DFT results

[the study of doping limits (r2SCAN+rVV10, against HSE06's band edges)] tetragonal Sn2Ca3Se2S3 (I4/mmm, #139): p-type doping limit above the VBM = -1.43 eV, n-type doping limit below the CBM = 0.50 eV
[r2SCAN+rVV10] tetragonal BaSe3 (P-42_1m, #113): net magnetic moment μ = 0.00 μB/atom
[PBEsol] Hf3Ir2CuInSb2 (Imm2), (011) surface (remark: may be polar): surface energy γ = 1.96 J/m2
[PBEsol] Hf3TaWSi3N (P-31m): atomic volume = 14.8 A^3/atom
[a search for hops corrected in HSE06 (with a learned potential, which alone relaxed some or all structures)] triclinic PbSbF7 (P-1, #2), ion: F, by: vacancy, directions: 1 (remark: here with no correction for the supercell's size): F vacancy migration barrier along the lowest-energy path (HSE06) = 0.17 eV
[HSE06, as a correction to r2SCAN+rVV10] (11-20) trigonal GeSi11C12 surface (P3m1, #156): IP (HSE06) = 6.26 eV, electron affinity (EA) from the HSE06 hybrid functional = 3.19 eV
[HSE06] trigonal AlAgP2S6 (P-31c, #163): calculated Eg (direct) = 3.04 eV
[r²SCAN] (121) orthorhombic AlFe4B4 surface (Immm, #71): surface energy γ = 2.18 J/m2
[r²SCAN] orthorhombic HoLaSiO4Te (Pbcm, #57): shear modulus μ = 52 GPa, elastic modulus (E) = 136 GPa
[r2SCAN+rVV10] rhombohedral Mg4N2S (R-3m, #166): atomic volume = 15.2 A^3/atom
[HSE06] stannite-type GaZn2CuS4: calculated Eg (direct) = 2.58 eV, crystallographic density Dx = 4.18 g/cm^3, energy above the lowest-energy combination of other phases = 2 meV/atom
[HSE06] TaSbO5 (P21/c): formation enthalpy = -2.09 eV/atom
[r²SCAN] orthorhombic WTl2O6 (Pbcn, #60): formation enthalpy = -1.45 eV/atom
[r2SCAN+rVV10] (103) tetragonal DyLaO2Cl2 surface (P4/nmm, #129): surface energy γ = 0.88 J/m2
[HSE06] trigonal MgBiCsTeO6 (P312, #149): calculated Eg (direct) = 4.18 eV
[HSE06] cubic Be4Se3S (P-43m, #215): calculated bandgap energy = 3.43 eV